DFT results

Compound  Symmetry  Case  Theory  Remark  Result
orthorhombic Tm(SeO3)Cl  Pnma, orthorhombic  600 K  r2SCAN meta-GGA  -  lattice thermal conductivity 1.3 W/m·K; isotopically pure lattice thermal conductivity 1.3 W/m·K; lattice thermal conductivity at a crystallite size of 100 nm 1.1 W/m·K; lattice heat diffusivity 0.59 mm²/s; heat capacity at constant volume (Cv) 2.17 MJ/(m³ K); heat-capacity-weighted anharmonic linewidth-to-frequency ratio in percent 6.3
hexagonal La3AgSnSe7  P63, hexagonal  600 K  r2SCAN+rVV10  -  phonon thermal conductivity along the a axis 0.61 W/m·K; κL along b 0.61 W/m·K; κL along c 0.77 W/m·K
trigonal IrGe4  P3121, trigonal  600 K  r2SCAN meta-GGA  metallic, and in good metals electrons carry most of the heat; the lattice part leaves out scattering by electrons, so may be too high  lattice thermal conductivity 2.3 W/m·K; isotopically pure lattice thermal conductivity 2.3 W/m·K; lattice thermal conductivity at a crystallite size of 100 nm 1.6 W/m·K; lattice heat diffusivity 0.98 mm²/s; heat capacity at constant volume (Cv) 2.33 MJ/(m³ K); heat-capacity-weighted anharmonic linewidth-to-frequency ratio in percent 2.9
tetragonal Cs2VF4  I4/mmm, tetragonal  300 K  r2SCAN+U  -  lattice thermal conductivity 2.3 W/m·K; isotopically pure lattice thermal conductivity 2.3 W/m·K; lattice thermal conductivity at a crystallite size of 100 nm 1.7 W/m·K; lattice heat diffusivity 1.2 mm²/s; heat capacity at constant volume (Cv) 1.97 MJ/(m³ K); heat-capacity-weighted anharmonic linewidth-to-frequency ratio in percent 4.5
Ba2ZnBi2  Ibam  at 300 K  r2SCAN+rVV10  -  phonon thermal conductivity along the a axis 1.4 W/m·K; κL along b 1.1 W/m·K; κL along c 1.6 W/m·K
tetragonal Si2BAs  I-42d, tetragonal  600 K  r2SCAN meta-GGA  -  lattice thermal conductivity 37 W/m·K; isotopically pure lattice thermal conductivity 37 W/m·K; lattice thermal conductivity at a crystallite size of 100 nm 15 W/m·K; lattice heat diffusivity 16 mm²/s; heat capacity at constant volume (Cv) 2.34 MJ/(m³ K); heat-capacity-weighted anharmonic linewidth-to-frequency ratio in percent 0.51
orthorhombic Ba3In2P4  Pnnm, orthorhombic  300 K  r2SCAN+rVV10  -  lattice thermal conductivity 3.0 W/m·K; isotopically pure lattice thermal conductivity 3.0 W/m·K; lattice thermal conductivity at a crystallite size of 100 nm 1.9 W/m·K; lattice heat diffusivity 2.3 mm²/s; heat capacity at constant volume (Cv) 1.30 MJ/(m³ K); heat-capacity-weighted anharmonic linewidth-to-frequency ratio in percent 1.5
orthorhombic Sr5Ga2N4  Cmce, orthorhombic  600 K  r2SCAN meta-GGA  -  lattice thermal conductivity 1.3 W/m·K; isotopically pure lattice thermal conductivity 1.3 W/m·K; lattice thermal conductivity at a crystallite size of 100 nm 1.1 W/m·K; lattice heat diffusivity 0.69 mm²/s; heat capacity at constant volume (Cv) 1.91 MJ/(m³ K); heat-capacity-weighted anharmonic linewidth-to-frequency ratio in percent 5.2